Computed values

crystal & space group & system & method & distance from Mn to its nearest atom (on the site nearest the fault plane) [Å] & distance from Mn to its nearest atom (far from the fault) [Å] & relaxation volume (far from the fault) [Å³] \\
\hline
Hf & P6_3/mmc & Mn on Hf's site at the I2 stacking fault on (0001) & r²SCAN & 3.12 & 3.088 & -6.2 \\